Calculated properties

| Compound | Symmetry | System | Theory | Remark | Formation energy [eV] |
|---|---|---|---|---|---|
| Hf2ZrSe3Te3 | P3m1, trigonal | neutral missing tellurium atom (v_Te) (site 3 of 3), 36-atom supercell, referenced to the pure elements | r²SCAN | doubtful: it includes the strain energy of another functional's geometry | 3.1 |
| hexagonal ReB2 | - | neutral hydrogen in an interstitial position (H_i), 24-atom cell, Re-rich growth conditions | GGA-PBEsol | - | 1.0 |
| Hf2Ti6CN7 | I4/mmm, tetragonal | neutral missing hafnium atom (v_Hf), 32-atom supercell, referenced to the pure elements | GGA-PBEsol | doubtful | 4.9 |
| spinel FeCr2S4 | Fd-3m, cubic | neutral missing chromium atom (v_Cr), 28-atom supercell, referenced to the pure elements | GGA-PBEsol | - | 2.4 |
| Mg2SnSiN4 | Pc, monoclinic | neutral missing nitrogen atom (v_N) (site 1 of 4), 32-atom supercell, referenced to the pure elements | r²SCAN+D3(BJ) | doubtful: it includes the strain energy of another functional's geometry | 5.4 |
| rutile-type IrO2 | - | neutral missing iridium atom (v_Ir), 24-atom cell, Ir-rich growth conditions | LDA | doubtful: it includes the strain energy of another functional's geometry | 3.7 |
| CoPtSi4 | R-3m | neutral Pt interstitial, 24-atom cell, from the pure elements | GGA-PBE | doubtful: it includes the strain energy of another functional's geometry | 2.7 |
| GaAl3B2N6 | Cm, monoclinic | neutral gallium-on-aluminum antisite defect (Ga_Al) (site 1 of 3), 36-atom supercell, referenced to the pure elements | GGA-PBEsol | - | 1.8 |
| Ga4Te2SeS | P3m1, trigonal | neutral missing sulfur atom (v_S), 32-atom supercell, referenced to the pure elements | PBE+D3(BJ) | - | 3.4 |
| In2GaAlO6 | P-6m2, hexagonal | neutral missing indium atom (v_In), 30-atom supercell, referenced to the pure elements | r²SCAN | - | 9.8 |
| BaPbNb2O6 | P4/mmm, tetragonal | neutral missing barium atom (v_Ba), 40-atom supercell, referenced to the pure elements | GGA-PBE | doubtful: it includes the strain energy of another functional's geometry | 2.4 |
| Ru6Ga5Al | Pmmm, orthorhombic | neutral missing ruthenium atom (v_Ru) (next to 8 Ga), 24-atom supercell, referenced to the pure elements | GGA-PBE | - | 0.5 |
| GaP | R-3m | neutral P vacancy, 28-atom cell, P-rich | PET-MAD-S 1.6 (machine-learned potential) | - | 3.1 |
| W4S5Se3 | Cm | neutral Se vacancy (site 2 of 3), 24-atom cell, from the pure elements | MACE-MPA-0+D3(BJ) (machine-learned potential) | - | 2.9 |
| LaYTe6 | - | neutral missing tellurium atom (v_Te) (next to 2 La and 4 Te) in a sheet, 32-atom supercell, referenced to the pure elements | GGA-PBEsol | doubtful | 0.9 |
| Rb2BrI | P4/mmm, tetragonal | neutral hydrogen in an interstitial position (H_i), 32-atom supercell, referenced to the pure elements | LDA | doubtful: it includes the strain energy of another functional's geometry | 2.3 |
| Zn5S3Se2 | Cm, monoclinic | neutral missing zinc atom (v_Zn) (site 4 of 5), 30-atom supercell, referenced to the pure elements | r²SCAN | doubtful: it includes the strain energy of another functional's geometry | 4.2 |
| Ga2AlAs3 | P3m1 | neutral Ga-on-As antisite (next to 1 Al and 3 Ga), 54-atom cell, from the pure elements | optB86b-vdW | doubtful: it includes the strain energy of another functional's geometry | 2.0 |
| W2MoN3 | P-6m2, hexagonal | neutral missing nitrogen atom (v_N) (next to 6 W), 24-atom supercell, referenced to the pure elements | r²SCAN | - | 0.4 |
| GaAlN2 | C222 | neutral Ga-on-Al antisite, under -1.5% of biaxial strain in the (110) plane ({100} on the underlying cubic axes), 32-atom cell, from the pure elements | PBE+D3 | doubtful: it includes the strain energy of another functional's geometry | 2.0 |
| Ta2NbSi6 | C222, orthorhombic | neutral missing tantalum atom (v_Ta), 36-atom supercell, referenced to the pure elements | GGA-PBEsol | - | 3.7 |
| C49-TiSi2 | - | neutral boron in an interstitial position (B_i), 30-atom cell, Si-rich growth conditions | LAK | doubtful: it includes the strain energy of another functional's geometry | 2.8 |
| Li3Ti8O16 | P-4m2, tetragonal | neutral missing oxygen atom (v_O) (site 4 of 4), 27-atom supercell, referenced to the pure elements | GGA-PBE | doubtful: it includes the strain energy of another functional's geometry | 5.9 |
| Pt3S2Se4 | P3m1, trigonal | neutral missing sulfur atom (v_S) (site 1 of 2), 36-atom supercell, referenced to the pure elements | PBE+D3(BJ) | - | 2.0 |